According to r2SCAN meta-GGA, Al on Y's site next to Hf on Y's site in cubic Y2O3 (Ia-3) (charge 0, C1 symmetry, local vibrational mode: the highest of 2 found about its light atoms, mainly a stretch of O-Al) has a fractional contribution to the mode's kinetic energy from the larger contributor of 2 oxygen atoms 1.81 Å from the defect's aluminum of 0.54, a proportion of the vibrational mode's kinetic energy localised on the aluminum of the defect of 0.24, a KE(O)/KE(mode) for O at 1.81 Å from defect Al (lower ratio of 2 such atoms) of 0.04, a modal KE fraction (O neighbour, 1.88 Å from defect Al) of 0.02 and a tilt of the defect Al atom's oscillation direction away from ⟨110⟩ of 7 °.
According to r2SCAN meta-GGA, the B_Ga–Be_i center in wurtzite GaN (P6_3mc, no. 186) (charge 0, C1 but nearly Cs symmetry, local vibrational mode: the 4th highest of 13) has a fractional contribution to the mode's kinetic energy from the larger contributor of 2 nitrogen atoms 1.52 Å from the defect's boron of 0.34, a KE(N)/KE(mode) for N at 1.52 Å from defect B (lower ratio of 2 such atoms) of 0.33, a modal KE fraction (N neighbour, 1.43 Å from defect B) of 0.19, a proportion of the vibrational mode's kinetic energy localised on the boron of the defect of 0.07 and a proportion of the vibrational mode's kinetic energy localised on the beryllium of the defect of 0.04.
According to r2SCAN meta-GGA, the Nb_Mo–O_S center in molybdenite (MoS2) (P6_3/mmc, no. 194) (2H polytype, at the measured lattice, charge -1, Cs symmetry, local vibrational mode: the highest of 4) has a proportion of the vibrational mode's kinetic energy localised on the oxygen of the defect of 0.83, a kinetic energy fraction of the mode localized on the larger contributor of the 2 Mo neighbors at 2.06 Å from the defect O of 0.04, a mode KE fraction on one Mo at 2.06 Å from defect O (lower of 2 values) of 0.03, a kinetic energy fraction of the mode localized on a Nb neighbor at 2.08 Å from the defect O of 0.03 and an angle of the mode eigenvector to the crystallographic c axis at the defect's oxygen atom of 0 °.
According to r2SCAN meta-GGA, the Si_In–Ti_In center in bixbyite In2O3 (Ia-3, no. 206) (charge +2, C1 symmetry, local vibrational mode: the 4th highest of 5 found about its light atoms, mostly of atoms other than the defect's Si) has a modal KE fraction (O neighbour, 1.70 Å from defect Si) of 0.27, a largest single-atom fractional contribution to the kinetic energy of the mode among 3 nearby oxygen atoms of 0.18, a fractional contribution to the mode's kinetic energy from the larger contributor of 2 oxygen atoms 1.69 Å from the defect's silicon of 0.13, a proportion of the vibrational mode's kinetic energy localised on the silicon of the defect of 0.09, a fraction of the mode's kinetic energy on a nearby O atom (2nd largest contribution among 3 such atoms) of 0.08 and a modal KE fraction (O neighbour, 1.68 Å from defect Si) of 0.05.
At the r2SCAN meta-GGA level, the As_Ga–Be_Ga center in cubic GaAs (charge 0, Cs symmetry, local vibrational mode: the highest of 3) shows a proportion of the vibrational mode's kinetic energy localised on the beryllium of the defect of 0.93, a fractional contribution to the mode's kinetic energy from the larger contributor of 2 arsenic atoms 2.28 Å from the defect's beryllium of 0.03, a KE(As)/KE(mode) for As at 2.28 Å from defect Be (lower ratio of 2 such atoms) of 0.03 and a tilt of the defect Be atom's oscillation direction away from ⟨110⟩ of 0 °.
According to r2SCAN meta-GGA, the Sr_Hf–H_i center in ferroelectric orthorhombic HfO2 (charge -1, C1 symmetry, local vibrational mode: the highest of 3, mainly a stretch of O-H) (remark: the structure may be metastable in r2SCAN) has a proportion of the vibrational mode's kinetic energy localised on the hydrogen of the defect of 0.94 and a modal KE fraction (O neighbour, 0.97 Å from defect H) of 0.06.
According to r2SCAN meta-GGA, B on Ge's site next to a vacancy of Si in zinc-blende SiGe (F-43m) (an ordered alloy, charge -1, C3v symmetry, local vibrational mode: the highest of 3, 2-fold degenerate) (remark: the ground state's spin is unsure; another spin is lower in r2SCAN) has a proportion of the vibrational mode's kinetic energy localised on the boron of the defect of 0.80, a maximum kinetic energy distribution (KED) fraction among the 3 silicon atoms 2.03 Å from the defect's boron of 0.07, a squared amplitude of the normalized mass-weighted eigenvector on a Si atom 2.03 Å from the defect B, 2nd largest of 3 such values of 0.07 and a fraction of the mode's kinetic energy on a Si atom 2.03 Å from the defect's B atom (3rd largest fraction among 3 such atoms) of 0.07.
At the r2SCAN meta-GGA level, the C_Al–F_O center in sapphire (Al2O3) (charge +3, C1 symmetry, local vibrational mode: the 3rd highest of 3, mostly of atoms other than the defect's C and F) shows a proportion of the vibrational mode's kinetic energy carried by an O neighbour 1.30 Å away from the C of the defect (greatest share of 3 such neighbours) of 0.34, a kinetic energy distribution (KED) fraction for the 2nd most contributing of 3 O atoms located 1.30 Å from the defect C of 0.33 and a fractional contribution to the mode's kinetic energy from the 3rd largest contributor of 3 oxygen atoms 1.30 Å from the defect's carbon of 0.33.